First-principles data

r2SCAN+rVV10 gives a metal-ferroelectric-metal stack of (111)-oriented Pca2_1 HfO<sub>2</sub> and Ag(111) electrodes at zero bias (6 cation planes thick, fcc Ag strained to fit the film, abrupt single-domain model, polarization counted from cubic fluorite, at the interface that the polarization points toward) (remark: not checked against measurements; the electrode is strained by up to 7.0%; an electrode reconstructed) a number of contacts per unit area between film O and electrode Ag atoms of 6.7 per nm², a shortest contact distance between film O and electrode Ag atoms of 2.30 Å, an average O–Ag contact length (O in the film, Ag in the electrode) of 2.39 Å, a number of contacts per unit area between film Hf and electrode Ag atoms of 17.8 per nm², a shortest contact distance between film Hf and electrode Ag atoms of 3.08 Å and an average Hf–Ag contact length (Hf in the film, Ag in the electrode) of 3.43 Å.